Simulation summary

Task: estimate the HSE06 hybrid DFT result for a beryllium-on-aluminum substitution (Be_Al) in AlLi3F6 (Pna2_1) (remark: further charges may be stable).
Answer: (−1/0) charge transition level above the VBM 1.79 eV and (−1/0) charge transition level below the CBM 8.91 eV

Q: What does r²SCAN+rVV10 with HSE06 band edges give for a molybdenum-on-vanadium substitution (Mo_V) in V2O5 (C2/m) (remark: further charges may be stable)?
A: The zero-phonon line for hole capture in charge state 0 is 2.53 eV, the relaxation energy for hole capture in charge state 0 is 0.44 eV, the average vibrational quantum for hole capture by a center of charge 0 is 89 meV, the lower bound on the HR factor for hole capture at charge 0 is 4.9, the classical NMP hole-capture barrier (initial charge state 0) is 2.52 eV and the emission maximum assuming radiative hole capture by a center of charge 0 is 2.09 eV.

Q: What does r²SCAN+U give for a random alloy of GdTi0.75Al0.25O3 (Pnma)?
A: The enthalpy of mixing is 12.8 meV per atom, the alloy interaction parameter is 0.342 eV per shared site, the net spin magnetization is 1.25 μB/atom, the crystallographic density Dx is 7.14 g/cm^3 and the relative volume deviation from Vegard's law is 0.4 %.

Task: estimate the r2SCAN meta-GGA result for the (001) surface plane of NdSr2SbO6 (P2_1/c) (terminated by 2 O, with NdSb beneath, from the bulk band edges) (remark: 4f levels left out).
Answer: electron affinity 1.13 eV

Q: What does r²SCAN with HSE06 band edges give for a vacant lithium site (Va_Li) in AlLi5O4 (Pbca) (8c position, (x, y, z) = (0.14, 0.1, 0.39)) (remark: further charges may be stable)?
A: The 0–0 transition energy for electron capture starting from charge state 0 is 4.67 eV, the structural relaxation energy after a defect of charge 0 captures an electron is 1.21 eV, the mean phonon energy Eph for capture of an electron by the 0 charge state is 79 meV, the Huang–Rhys factor S (lower bound, electron capture, q = 0) is 15.4, the classical electron capture barrier for charge state 0 is 2.46 eV and the emission maximum assuming radiative electron capture by a center of charge 0 is 3.45 eV.

Task: estimate the r²SCAN+rVV10 result for a random alloy of Ge0.875Pd0.125S (Pnma) (remark: The cell didn't keep the structure that is given, since its atoms moved up to 1.1 Å from their sites, so its values are those of a distorted form).
Answer: formation energy per atom -0.24 eV per atom

Task: estimate the RPA+ on HSE06's orbitals result for migration of the F_O–Va_O pair in β-Ga2O3 (singly positive) (remark: this method missed its lab check).
Answer: migration energy Em parallel to [0 1 0] 3.58 eV

Task: estimate the r²SCAN with HSE06 band edges result for a vacant sodium site (Va_Na) in Suzuki phase CdNa6Cl8 (remark: further charges may be stable).
Answer: 0–0 transition energy for electron capture starting from charge state 0 3.91 eV, structural relaxation energy after a defect of charge 0 captures an electron 2.04 eV, mean phonon energy Eph for capture of an electron by the 0 charge state 25 meV, Huang–Rhys factor S (lower bound, electron capture, q = 0) 82.1, classical electron capture barrier for charge state 0 0.43 eV and emission maximum assuming radiative electron capture by a center of charge 0 1.87 eV

Q: What does r2SCAN meta-GGA give for a random alloy of Ca2Ga0.714Al1.286O5 (Ima2)?
A: The formation energy per atom is -3.06 eV per atom.

Task: estimate the r2SCAN meta-GGA result for the (111) surface plane of β-V2Cu3O8 (terminated by O (out of 3 O), with Cu, O, 2 O (out of 3 O) and V beneath).
Answer: displacement of surface oxygen atoms away from the middle of the slab -0.25 Å

Q: What does HSE06 hybrid DFT give for an interstitial nitrogen atom (N_i) in diamond cubic Si (Fd-3m)?
A: The (0/+1) charge transition level above the VBM is 0.50 eV, the (0/+1) charge transition level below the CBM is 0.65 eV, the (−1/0) charge transition level above the VBM is 0.86 eV and the (−1/0) charge transition level below the CBM is 0.28 eV.
In experiments on Si (Fd-3m), the defect level below the conduction band is 0.142 eV (for N, donor, ion implanted at 625 C, possibly interstitial N) and the defect level below the conduction band is 0.142 eV (for N, donor, implanted at 625 C, possibly interstitial N).

Task: estimate the r2SCAN meta-GGA result for the (001) surface plane of Sn2ZnBeAs4 (I-4) (terminated by a half-occupied layer of As, with ZnSn beneath and, on the other side, terminated by a half-occupied layer of As, with BeSn beneath).
Answer: mean E_surf 0.82 J m⁻², energy separation of unfilled surface states below the conduction-band bottom 0.27 eV and azimuthally averaged mean surface stress (tensile > 0) 0.9 N/m

Task: estimate the r²SCAN with HSE06 band edges result for Ge vacancy in Bi2GeO5 (Cmc21).
Answer: (−4/0) charge transition level above the VBM 1.93 eV and (−4/0) charge transition level below the CBM 1.83 eV

Q: What does HSE06 hybrid DFT give for the (100) surface plane of Ge3SeS2 (P2_1/m) (Ge-terminated, with Se and GeS beneath, from the bulk band edges)?
A: The E_vac − E_VBM is 4.60 eV.

Task: estimate the r²SCAN with HSE06 band edges result for a nickel-on-zirconium substitution (Ni_Zr) in ZrCuNaS3 (Cmcm) (Δμ at the growth limit of lowest defect ΔHf).
Answer: formation energy at the VBM for charge state +2 2.32 eV, formation energy at the VBM for charge state +1 1.88 eV, formation energy at the VBM for charge state 0 1.60 eV, formation energy at the VBM for charge state -1 1.88 eV, formation energy at the VBM for charge state -2 2.42 eV and formation energy at the VBM for charge state -3 4.21 eV

Q: What does HSE06 hybrid DFT give for interstitial ruthenium (Ru_i) diffusion in θ-Al2O3 (singly positive, unpaired electrons: 1) (remark: this method missed its lab check)?
A: The migration energy Em parallel to [0 1 0] is 0.57 eV.